Computed values

formula	symmetry	case	expt.	theory	remark	result
strontium titanium oxide SrTiO3	P4mm, #99	scandium-for-titanium substitution, Sc doping level: 12.5%	undoped SrTiO3 (perovskite): band gap 3.2 eV (indirect, approximate)	DFT (LDA)	doubtful: the cells may differ in a second way, such as a distortion that only some of them made, so their differences needn't come from the stated change	theoretical maximum gap around the Fermi energy 1.958 eV
SnSiO4	Cmmm	under +2% of biaxial strain in the (001) plane ({001} on the underlying tetragonal axes)	-	HSE06@PBE	-	theoretical maximum gap around the Fermi energy 3.711 eV; theoretical energy gap between occupied and unoccupied states 3.711 eV
Cs2ClBr	R-3m, #166	iodine-for-bromine substitution, 1 out of 7	-	DFT (PBE)	-	theoretical maximum gap around the Fermi energy 4.182 eV; theoretical energy gap between occupied and unoccupied states 4.182 eV
cristobalite-type BPO4	I-4	neutral B interstitial, 30-atom cell	-	HSE03	-	theoretical maximum gap around the Fermi energy 2.707 eV; theoretical energy gap between occupied and unoccupied states 2.004 eV; net magnetic moment of the simulation cell (spin only) 1 μB; highest spin magnetic moment among all atomic sites 0.385 μB